Simulation summary

monoclinic zirconia, Ge_Zr–Hf_Zr pair, charge -2, atom: Hf with 7 O at 2.05 to 2.26 Å, part of the defect by r2SCAN meta-GGA -> ground-state partial charge on hafnium from Bader analysis 2.64 e
hydroxyl-covered m-HfO2(-111) with terminal OH at 2.3/nm², bridging OH at 2.3/nm² and H2O at 2.3/nm², surface Hf atom (bonded to 6 O, and to O of the adsorbate; 2.0 Å below the adsorbate-free surface's top heavy atom) beside adsorbed atomic O, surface coverage 0.76 nm⁻² by r2SCAN on r2SCAN+rVV10 geometries -> initial-state Bader charge of Hf (no core hole) 2.64 e, q_Bader(Hf) with the core hole (hole charge included) 2.79 e
substitutional Hf on the Ta site in amorphous Ta40W35Si25, averaged over sites by r2SCAN meta-GGA (remark: a learned potential made the glass) -> Bader effective charge of Hf, positive for electron loss 1.29 e, V_Bader(Hf) 13.2 Å^3, Hf magnetic moment 0 Bohr magnetons, NN distance around Hf 2.58 angstrom
ordered Hf0.5Zr0.5O2 [#7], La_Hf–N_O pair, polar orthorhombic phase, Hf and Zr in alternate (001) planes, charge 0, on the O site with 2 Hf at 2.12 to 2.24 Å and 2 Zr at 2.15 to 2.26 Å, atom: Hf with 6 O at 2.00 to 2.24 Å and 1 N at 2.14 Å, 2.1 Å from the defect by r2SCAN meta-GGA -> ground-state partial charge on hafnium from Bader analysis 2.58 e, change in Hf Bader charge relative to the perfect crystal -0.08 e
IrSi [Pnma], Hf on Ir's site by r2SCAN meta-GGA -> QTAIM atomic charge q(Hf) 1.70 e, local magnetic moment on Hf 0 Bohr magnetons, Ω_rel 8.2 Å^3, minimum Hf-Si distance 2.64 angstrom, minimum Hf-Ir distance 2.76 angstrom
bare Ru(0001), Hf atom (bonded to 4 O, and to Ru of the surface) of intact adsorbed Hf(OEt)4, coverage 0.63 per nm² by r2SCAN on r2SCAN+rVV10 geometries -> initial-state Bader charge of Hf (no core hole) 2.31 e, q_Bader(Hf) with the core hole (hole charge included) 2.16 e, increase in the adsorbate's Bader electron population with the core hole (an overestimate of the charge transfer) 0.96
orthorhombic Hf0.5Zr0.5O2 sandwiched between two TiN(111) electrodes with 5.6 extra O/nm², Hf atom (bonded to 6 O at 2.00 to 2.28 Å; 2.1 Å from the defect's centre; 2.8 Å into the orthorhombic Hf0.5Zr0.5O2 from the electrode's outer plane that the polarization points towards) at an O vacancy (3.9 Å into the orthorhombic Hf0.5Zr0.5O2 from the electrode's outer plane that the polarization points towards) in a stack by r2SCAN meta-GGA (remark: one small model of the interface; the oxide has a head-to-head domain wall) -> ground-state atoms-in-molecules (AIM) charge on Hf 2.32 e, on-site electron population difference, core-hole state minus ground state, in bands within ~1 eV of EF 0.53